Computed values

Formula; Symmetry; Method; Real part of the dielectric constant at a wavelength of 633 nm; Imaginary permittivity ε″ at 633 nm
Zr2RhPd; Pmc21; DFT-r2SCAN; 1.6; 20
RuRh8; I4/mmm; DFT-r2SCAN; -41; 36
WMo3Te2Se2S4; P3m1; r2SCAN+rVV10; 17; 8.7
CrB-type HfAl; Cmcm; DFT-r2SCAN; 3.7; 18